First-principles data

cleavage of the CH₃CH₂CF₂–F bond in gas-phase CF₃CH₂CH₃, parent molecule: 1,1,1-trifluoropropane by CCSD(T)//ωB97X-D3(BJ) (remark: not checked against measurements) → dissociation energy at 0 K 5.46 eV
rhombohedral BaTiO₃, interstitial Ar by DD-RSH-CAM (remark: the carriers may be the host's own; a lower state may be missing; the guest may have taken a host atom's site; this method missed its lab check on levels) → zero-phonon line (ZPL) for electron capture at q = +3 3.81 eV, structural relaxation energy after a defect of charge +3 captures an electron 1.33 eV, mean phonon energy ħω for electron capture at q = +3 118 meV, classical nonradiative multiphonon (NMP) barrier for electron capture in charge state +3 1.16 eV, peak emission energy E_em for electron capture at charge +3 (if radiative) 2.48 eV, 300 K emission peak width (FWHM) for capture of a CBM electron by the +3 charge state 0.94 eV
H-terminated Si(100)-(2×1), one H per surface dimer atom, Si2Cl6 adsorbed, 1.18 nm² surface unit cell by r2SCAN+rVV10 (remark: not checked against measurements) → molecular E_ads, negative for exothermic adsorption -0.46 eV
Ga-site-doped GaAs (F-43m) with 6.9×10²⁰ Be atoms per cm³ (3.12% of that sublattice), periodic dopants in the neutral charge state, lattice vectors of the r2SCAN-relaxed undoped host, spin-orbit effects omitted by r2SCAN meta-GGA (remark: not checked against measurements) → energy of the VBM above the Fermi level for the undoped host at the same hole concentration, assuming rigid bands 0.225 eV, N(E_F) of the undoped host with rigid bands at the same hole concentration 4.7e+21 per eV per cm³
monoclinic ZrO₂ (P21/c) alloyed with Si at 6.25% of the metal sites, in-plane lattice fixed to the polar phase's (111) plane at 0% biaxial strain, most stable orientation of this phase, one Zr₃₀Si₂O₆₄ special quasirandom structure by r2SCAN+rVV10 (remark: the monoclinic phase is strongly distorted) → cell volume per cation 35.58 Å3, mean biaxial stress (tension positive) 3.5 GPa
reaction Ni(CO)4(g) + SiH3CH3(g) → NiSi(s) + 4 CO(g) + H2(g) + CH4(g) by ωB97M(2) with measured sublimation enthalpies and rev-vdW-DF2's formation energy of the solid (remark: the same calculation in ωB97M-V missed its lab check) → reaction enthalpy at 298 K 2.62 eV
O₃* on Ru(101̄5) by r2SCAN+rVV10//rev-vdW-DF2 (remark: the same calculation in rev-vdW-DF2 missed its lab check; some starts fell apart, so it may be short-lived) → adsorption energy ΔE_ads (exothermic negative) -4.37 eV, formation energy w.r.t. H₂O(g) + H₂(g) 4.88 eV
H* on clean GaN(101̄0), 1.01/nm² coverage by HSE06-D3//r2SCAN+rVV10 (remark: not checked against measurements) → adsorbate binding energy E_b (more negative = stronger binding) -2.98 eV, adsorption energy E_ads, with ½ E(H₂) as the adsorbate reference -0.72 eV
SrNi2Ge2 (I4/mmm), r2SCAN structure by LAK → ρ₀λ product along a (constant mean free path approximation) 9.15 ×10⁻¹⁶ Ω m², ρλ along the c axis at constant λ 14.6 ×10⁻¹⁶ Ω m², constant-mean-free-path ρλ (harmonic mean over the three principal axes) 10.4 ×10⁻¹⁶ Ω m²
the bcc Mo(110) / about 10 Å of melt-quenched Ti2ON / bcc Mo(110) junction, the lowest in energy of 3 small samples, listed from the bottom up, close-packed rows parallel by PBEsol + Landauer transport (remark: the same calculation in r2SCAN missed its lab check on sharp joins of pure metals; a learned potential made the glass; its magnetic state is unsure) → ASR (area-specific resistance) 3.77 fΩ m², average reflection probability R 81.8 %, Landauer conductance per unit cross-sectional area 0.2172 ×10¹⁵ S/m²
P6_3mc AlN, (0001) thin film, in-plane biaxial strain +2%, homogeneous ferroelectric switching along the path through the planar h-BN-like configuration by DFT (PBEsol) (remark: the same calculation in r2SCAN+rVV10 missed its lab check; real films switch at far lower fields) → intrinsic switching field from the maximum slope of the energy path, forward 26.9 MV/cm, ideal coercive field from the steepest point of the switching energy profile, backward 26.7 MV/cm
free pair of neutral beryllium and silver atoms, lowest unrestricted SCF solution located by scalar-relativistic r2SCAN → number of unpaired electrons (n_α − n_β) at r = 0.9 Å 1, number of unpaired electrons (n_α − n_β) at r = 1 Å 1, number of unpaired electrons (n_α − n_β) at r = 1.1 Å 1, number of unpaired electrons (n_α − n_β) at r = 1.2 Å 1, number of unpaired electrons (n_α − n_β) at r = 1.3 Å 1, number of unpaired electrons (n_α − n_β) at r = 1.4 Å 1
GeCl₄ on the bare NiAl(110) surface, non-dissociative adsorption, θ = 1.08 nm⁻² by r2SCAN+rVV10 (remark: at best metastable, as a reacted form is lower in r2SCAN+rVV10) → smallest interatomic distance between non-bonded adsorbate Cl and surface Al atoms 3.63 Å, maximum change in Ge–Cl bond length upon adsorption 0.006 Å
MoF* → Mo* + F* on Mo(110) by rev-vdW-DF2 (remark: this method missed its lab check) → activation barrier relative to the adsorbed reactant 0.58 eV
amorphous HfO₂ with 6.7 OH per 100 Å² of surface, reaction O-H* + Ru(EtCp)2 → O-Ru(EtCp)* + EtCpH (Ru(EtCp)2 = bis(ethylcyclopentadienyl)ruthenium) at a full inhibitor layer of ethanol (bound by EtOH + OH* → C2H5O* + H2O; 5.9 per nm²), less one molecule per cell,, supercell area 1.19 nm², p_gas = 10 Pa by transition-state theory on optB88-vdW//r2SCAN+rVV10 (remark: not checked against measurements; one patch of a glass that a learned potential made; with estimated vibrations) → E_a for desorption of the gaseous product (Arrhenius, 250 °C) 0.81 eV, decadic logarithm of the rate constant for release of the gaseous product from the surface in s⁻¹ at 250 °C 10.9
a-In–Ga–Zn–O with cation ratio In:Ga:Zn = 5:1:3, O atom (bonded to 2 In and 1 Ga at 1.83 to 2.24 Å), defect-free, melt-quenched sample 3 by r2SCAN meta-GGA (remark: such values missed their lab check; a learned potential made the glass) → C_Q (e²qQ/h) of ¹⁷O 3.52 MHz, quadrupole asymmetry parameter η 0.11